{"formula": "LuCuGa2", "sg": "#63", "xc": "DFT-r2SCAN", "E_form [eV atom⁻¹]": -0.52}